When a Ga atom (neighbours O at 1.83, 1.89 and 1.90 Å; H at 1.61 Å; nearest metal Zn at 3.01 Å; 1.61 Å from the defect) at an O vacancy holding two H (charge 0; as two H on metals; the missing O was bonded to 1 In, 1 Ga and 1 Zn; nearest metals Ga at 1.7 Å, Zn at 1.8 Å, In at 2.7 Å, Zn at 2.8 Å and In at 3.5 Å) in low-density amorphous structure of InGaZnO4 at 5.24 grams per cubic centimetre is calculated with LAK on r2SCAN geometries (remark: such values missed their lab check; a learned potential made the glass), the ⁷¹Ga C_Q is 15.1 MHz and the quadrupolar asymmetry is 0.17.